First-principles data

Compound, Symmetry, System, Functional, Longest distance from Sc to its first shell of neighbours [Å], Strain normal to the (001) plane [%]
Sr2ScTaO6, #15, biaxially strained by +1.5% in the (001) plane, GGA-PBEsol, 2.122, -1.117